Calculated properties

| compound | symmetry | case | theory | remark | result |
|---|---|---|---|---|---|
| BaSr$_{2}$SnN | P2/m | Y atom occupying a Ba lattice site, 1 in every 6 substituted | PBEsol | - | energy of substitution -1.7 eV |
| NbMo$_{3}$S$_{4}$Se$_{4}$ | - | Fe atom occupying a Mo lattice site (next to 2 S and 4 Se) in a sheet, 16.7% Fe doping | PBEsol | doubtful: the average over energy may be far from the value at the Fermi level itself, and can even change the other way | density of states within about 0.4 eV of the Fermi energy 0.234 states/eV per atom |
| CeNi$_{2}$P$_{2}$ | I4/mmm | neutral missing P atom, 25 atoms/cell | PBEsol | doubtful: the average over energy may be far from the value at the Fermi level itself, and can even change the other way | density of states within about 0.4 eV of the Fermi energy 1.581 states/eV per atom |
| TaPd | P4/nmm | Cd atom occupying a Ta lattice site, 1 in every 16 substituted | r2SCAN | - | lattice parameter a 3.281 Å; c lattice constant 6.103 Å; average distance from the dopant site to its 14 nearest neighbors 2.997 Å; relative change in volume per atom 0.231 % |
| TiMo$_{2}$Si$_{2}$C$_{5}$ | P3m1 | Ga atom occupying a Si lattice site (site 1 of 2), 1 in every 8 substituted | r2SCAN | - | density of states within about 0.4 eV of the Fermi energy 0.461 states/eV per atom |
| Ti$_{2}$VFe | P4/mmm | - | SevenNet-l3i5 (machine-learned potential) | - | elastic tensor component C$_{44}$ 35.19 GPa; isotropic Poisson ratio (VRH) 0.388; v$_{L}$ (polycrystal) 6.001 km/s; v$_{t}$ (polycrystal) 2.572 km/s; Debye temperature from elastic constants 359.3 K |
| ordered Cs$_{0.5}$Rb$_{0.5}$Te$_{0.5}$Se$_{0.5}$ | P3m1 | neutral missing Se atom, 36 atoms/cell | AM05 | - | calculated widest band gap in the vicinity of the Fermi level 0.662 eV; calculated HOMO-LUMO energy gap ΔE$_{HL}$ 0.662 eV |
| MgZn$_{2}$SSe$_{2}$ | I$\bar{4}$m2 | neutral missing S atom, 54 atoms/cell | HSE06 | - | calculated widest band gap in the vicinity of the Fermi level 2.336 eV; calculated HOMO-LUMO energy gap ΔE$_{HL}$ 2.336 eV |
| (110)-oriented VNiGe surface | Pnma | 7.7 Å thin film | PBEsol | - | calculated E$_{g}$ 0.0 eV |
| Ba$_{3}$SrPt$_{3}$ | R$\bar{3}$ | - | HSE06 | - | density of states within about 0.4 eV of the Fermi energy 0.422 states/eV per atom |
| (11$\bar{2}$0)-oriented Ce$_{2}$In surface | P6$_{3}$/mmc | 5.4 Å thin film | PBEsol | doubtful | density of states within about 0.2 eV of the Fermi energy 2.904 states/eV per atom; near-E$_{F}$ spin polarization 14.95 % |
| IrCu | Pmmn | - | r2SCAN | - | lattice parameter a 2.682 Å; b-axis length 4.358 Å; c lattice constant 4.515 Å; calculated density 16.09 g/cm^3; average nearest-neighbour interatomic distance 2.616 Å; avg. distance from Cu to its 12 NNs 2.653 Å |
| YPt$_{2}$Cu | P4/mmm | neutral missing Pt atom, vs. pure elements, 32 atoms/cell | MACE-MPA-0 (machine-learned potential) | - | energy of formation 1.7 eV |
| (010)-oriented ordered Sc$_{0.5}$Ga$_{0.5}$N surface | Cm | 8.4 Å thin film | PBEsol | - | valence band maximum below the vacuum level 4.2 eV |
| In2GaAlTe4 | C2 | (100) surface, 10.5 Å film | PET-OMat-S (machine-learned potential) | doubtful: the cells may differ in a second way, such as a distortion that only some of them made, so their differences needn't come from the stated change | surface formation energy 0.2 J/m² |
| BaAg$_{2}$GaGe | - | (100)-oriented film, thickness ≈ 9 Å, indices referred to the ordered cell | AM05 | - | density of states within about 0.2 eV of the Fermi energy 0.591 states/eV per atom |